DFT results

a-InGaZnO4 (low density, 5.24 g/cc), O atom (neighbours Zn at 1.95 Å (which has 4 O), Zn at 1.98 Å (4 O), In at 2.09 Å (5 O), In at 2.24 Å (6 O)), quenched sample no. 6, free of defects
functional: LAK ΔSCF on r²SCAN geometries
remark: not checked against measurements; a learned potential made the glass
O 1s core-level shift (CLS) from the mean O binding energy in the pristine film: -0.24 eV